DFT results

free-standing graphene with a divacancy, 70 atoms per periodic cell of the layer | r²SCAN+rVV10 | work function 4.47 eV